HSE06 gives the F-F pair (F<sub>O</sub>–F<sub>O</sub>) in α-quartz silicon(IV) oxide [P3<sub>2</sub>21] a net magnetic moment of the defect with charge +2 of 0 μ_B, a net magnetic moment of the defect with charge 0 of 0 μ_B and a net magnetic moment of the defect with charge -2 of 0 μ_B.
HSE06 predicts that a N-vacancy complex (N<sub>Si</sub>–V<sub>Si</sub>) in elemental silicon (Si) (remark: another spin is within 0.1 eV) has a net magnetic moment of the defect with charge -1 of 0 μ_B.
HSE06 predicts that the Cd-vacancy pair (Cd<sub>In</sub>–V<sub>P</sub>) in indium monophosphide (InP) has a net magnetic moment of the defect with charge +2 of 0 μ_B and a net magnetic moment of the defect with charge 0 of 0 μ_B.
HSE06 gives Sn on Hf's site next to Zr on Hf's site in monoclinic HfO2 [P21/c] a net magnetic moment of the defect with charge 0 of 0 μ_B and a net magnetic moment of the defect with charge -2 of 0 μ_B.